Calculated properties

Crystal & System & Theory & Remark & Result \\
\hline
gaseous Fe(CO)3(PF3) & name: tricarbonyl(trifluorophosphine)iron & PBE0-D3(BJ)//ωB97X-D3(BJ) & not checked against measurements; the double hybrid and the other functionals disagree; a ground state's spin is unsure & vertical electron affinity 1.64 eV \\
gaseous V(NtBu)Cl3 & name: (tert-butylimido)trichlorovanadium & r2SCAN-D4//ωB97X-D3(BJ) & not checked against measurements & vertical electron affinity 1.83 eV \\
gaseous CuF(hfac) & name: fluoro(hexafluoroacetylacetonato)copper & r2SCAN-D4//ωB97X-D3(BJ) & not checked against measurements; the double hybrid and the other functionals disagree & vertical electron affinity 2.57 eV; anion vertical electron detachment energy (VEDE) 3.82 eV \\
gaseous Co(SiH3)(CO)3 & name: tricarbonyl(silyl)cobalt & CCSD(T)//ωB97X-D3(BJ) & not checked against measurements; spin-contaminated & vertical electron affinity 0.72 eV; EA_ad (rearranged anion structure) 1.91 eV; VDE of the rearranged anion 2.49 eV \\
gaseous Ni(OH)(iPr-amd) & name: (N,N'-diisopropylacetamidinato)(hydroxo)nickel & PBE0-D3(BJ)//ωB97X-D3(BJ) & not checked against measurements; the double hybrid and the other functionals disagree & vertical electron affinity 0.47 eV \\